DFT results

compound & symmetry & method & remark & magnetic moment [μB/atom] \\
\hline
YbB2 & P6/mmm & r2SCAN meta-GGA & the magnetic order is undecided & 0.00 \\
orthorhombic Si64C & Cmm2, orthorhombic & r2SCAN meta-GGA & - & 0.00 \\